crystal & symmetry & functional & computed widest DOS gap near the Fermi level E_F [eV] & computed energy gap between occupied and unoccupied states [eV] \\
\hline
Si4C3Ge & No. 26 & BEEF-vdW & 0.689 & 0.689 \\